Simulation summary

At the r²SCAN level, the FeTiP (10-10) surface [#189] (5.1 Å thin film) (remark: doubtful) shows an electron work function of 3.67 eV.

At the PBEsol+DMFT level, a substitutional aluminum impurity in alpha-elemental iron (1 out of 32) shows a max. long-lived d moment (PM state) of 1.825 μ_B and a maximum equal-time d-shell moment of 2.360 μ_B.

At the r²SCAN+rVV10 level, an atomically thin sheet of V2NiF12 [#2] (2-layer) (remark: doubtful) shows a me* of 8.38 m_e.

At the rVV10 level, Hf4S7Se [Cm] shows an enthalpy of formation of -1.64 eV/atom.

At the r²SCAN+D3(BJ) level, Pd3PtSe8 [#12] shows an average spacing between neighboring layers of 4.933 Å.

According to HISS, the (001) surface of SrPtGe [P213] (9.9 Å film) has a computed energy band gap of 0.00 eV.

According to OFR2, In substituting for Zn (6-fold site) in Nb6Zn7 [R-3m] (1 in 28) (remark: doubtful: it includes the strain energy of another functional's geometry) has a substitution energy E_sub of 0.35 eV.

According to r²SCAN+SOC, the (110) surface of GaBi2 [I4/mmm] (13.2 Å film) has a computed energy band gap of 0.00 eV.

According to r²SCAN, Mo substituting for Ag in chalcopyrite AgInS2 [I-42d] (1 in 8) has a lattice constant a of 5.869 Å, a c-axis length of 11.44 Å, an average bond length at the dopant site (4 nearest neighbors) of 2.321 Å and a per-atom volume change ΔV/V0 of 0.081 %.

At the HSE level, the AlCu2Ta (110) surface [#99] (9.9 Å thin film) shows a DOS within ~0.2 eV of EF of 0.414 states/eV per atom.

At the r²SCAN level, neutral phosphorus on the indium site (site 4 of 6) in Al2In6P7Sb [#160] (48-atom supercell, elemental reference states) shows a formation enthalpy of 1.08 eV.

At the mBEEF level, a neutral Ta vacancy in TaNb3C2N2 [P-6m2] (32-atom cell) shows a DOS within ~0.4 eV of EF of 0.324 states/eV per atom.

At the HSE level, Ga3InAsSb3 [#160] (remark: doubtful: it includes the strain energy of another functional's geometry) shows an enthalpy of formation of -0.24 eV/atom.

At the r²SCAN level, the Co2TaB4 (001) surface [#71] (12.4 Å thin film) shows a mean NN distance of 1.931 Å, a geometric slab thickness excluding atomic radii of 10.64 Å and a shortest interatomic distance of 1.783 Å.

According to PBEsol+DMFT, niobium on the tungsten site in SnWS4 [#8] (1 out of 6) has a max. long-lived d moment (PM state) of 0.174 μ_B and a maximum equal-time d-shell moment of 1.677 μ_B.

At the GGA-PBEsol level, the Ni2ErGe2 (100) surface [#139] (4.0 Å thin film) shows a net magnetization of 0.48 Bohr magnetons per atom.

At the r²SCAN+SOC level, the Al3RhIr2Zr3 (10-10) surface [#189] (18.3 Å thin film) shows an electron work function of 3.98 eV.

According to r²SCAN+rVV10, MnW4 [#87] (remark: doubtful: it includes the strain energy of another functional's geometry) has an enthalpy of formation of 0.13 eV/atom.

At the r²SCAN+D3(BJ) level, iodine on the tellurium site (next to 2 Mo and 1 W) in Mo3WSe5Te3 [#1] (1 out of 6) shows a lattice constant a of 3.381 Å, a b of 5.850 Å, a c-axis length of 13.93 Å, an average bond length at the dopant site (3 nearest neighbors) of 2.753 Å and a per-atom volume change ΔV/V0 of -0.058 %.

At the GGA-PBEsol level, a neutral Sc vacancy (next to 2 C and 1 N) in Sc4CNSe2 [P2/m] (32-atom cell) shows a DOS within ~0.4 eV of EF of 0.184 states/eV per atom.

At the HISS level, the Pt2Fe (001) surface [#141] (11.5 Å thin film) shows a net magnetization of 1.32 Bohr magnetons per atom.

According to GGA-PBEsol, sulfur on the tellurium site in a sheet of WTe2 (tungsten(IV) telluride) (1 out of 24) has a substitution energy E_sub of -1.17 eV.

At the PET-OMAD-S (machine-learned potential) level, Pd4Zr3HfGe4 [#8] shows a polycrystalline shear wave velocity of 2.493 km/s and an elastic Debye temperature θD of 321.6 K.

At the BEEF-vdW level, Zn3Ca2Ge [#26] shows a DOS within ~0.4 eV of EF of 0.375 states/eV per atom.